Calculated properties

Pd-Ni-In compound PdNiIn3 (P-3m1, No. 164), (10-10)-oriented surface, slab thickness = 11.5 Å; PBEsol; DOS near E_F (about ±0.2 eV) 0.466 states/eV per atom
PdNi3GeSi (P3m1, No. 156), (11-20)-oriented surface, slab thickness = 7.9 Å; r²SCAN; DOS near E_F (about ±0.2 eV) 0.591 states/eV per atom
Sr-Mg-Ag compound Sr2MgAg (P4/mmm, No. 123), (110)-oriented surface, slab thickness = 11.1 Å; HSE06 (remark: doubtful); DOS near E_F (about ±0.2 eV) 0.656 states/eV per atom
Mg-Au-Sn compound Mg4Au2Sn (R-3m, No. 166); PBEsol; DOS near E_F (about ±0.2 eV) 0.336 states/eV per atom; G_H 16.31 GPa; Young's modulus (Voigt–Reuss–Hill average) 44.90 GPa; elastic constant C11 97.70 GPa; elastic constant C12 59.39 GPa; elastic constant C13 41.37 GPa
Co-Pd-Ni compound Co2Pd3Ni (P3m1, No. 156), (11-20)-oriented surface, slab thickness = 3.9 Å; PBEsol; DOS near E_F (about ±0.2 eV) 1.458 states/eV per atom; spin polarization P close to the Fermi level -58.41 %; highest spin magnetic moment among all atomic sites 2.024 Bohr magnetons
Sr4Mg3Ag, (110) film, about 11 Å thick (on the ordered crystal's own axes); PBEsol; DOS near E_F (about ±0.2 eV) 0.965 states/eV per atom
Ta-Au-Cu compound TaAu2Cu (P4mm, No. 99); r2SCAN+SOC; DOS near E_F (about ±0.2 eV) 0.587 states/eV per atom; ⟨v_F⟩ 4.853 10⁵ m/s
CaNi4Ge6 (I-42m), (001) surface, 4.4 Å film; PBEsol (remark: doubtful); DOS near E_F (about ±0.2 eV) 0.551 states/eV per atom
Pt-Cu-In compound Pt2CuIn4 (R-3m, No. 166), (11-20)-oriented surface, slab thickness = 4.3 Å; LDA; DOS near E_F (about ±0.2 eV) 0.595 states/eV per atom
Co-Ni-Cu compound CoNiCu (P4/nmm, No. 129), (100)-oriented surface, slab thickness = 3.7 Å; r²SCAN; DOS near E_F (about ±0.2 eV) 0.732 states/eV per atom; spin polarization P close to the Fermi level -57.26 %; highest spin magnetic moment among all atomic sites 2.061 Bohr magnetons
Ta-Pt compound TaPt (P4/mmm, No. 123), (101)-oriented surface, slab thickness = 18.4 Å; LDA; DOS near E_F (about ±0.2 eV) 0.714 states/eV per atom
Zr4AsN2S (P-6m2, No. 187); OFR2; DOS near E_F (about ±0.2 eV) 0.391 states/eV per atom
barium iridium rhodium boride BaIrRhB2 (I-4m2, No. 119); LDA; DOS near E_F (about ±0.2 eV) 0.248 states/eV per atom
Mg-Ni-Sn compound MgNiSn2 (Cmmm, No. 65), (100)-oriented surface, slab thickness = 6.9 Å; HSE06 (remark: doubtful); DOS near E_F (about ±0.2 eV) 0.524 states/eV per atom
Au-Cu compound Au5Cu, thin (010)-oriented layer, ~8 Å thick ({11-20} of the parent hexagonal lattice); PBEsol; DOS near E_F (about ±0.2 eV) 0.334 states/eV per atom
Ti4NbCo5 (P4/mmm), (110) surface, 8.2 Å film; r²SCAN (remark: doubtful); DOS near E_F (about ±0.2 eV) 0.644 states/eV per atom; spin polarization P close to the Fermi level 26.28 %; highest spin magnetic moment among all atomic sites 1.567 Bohr magnetons